Calculated properties

formula & space group & functional & largest long-lived d-shell local moment in the paramagnetic state [μ_B] & largest instantaneous d-shell moment m$_{inst}$ [μ_B] \\
\hline
Cu$_2$MoBr$_6$ & R$\bar{3}$, No. 148 & PBEsol+DMFT & 2.719 & 2.974 \\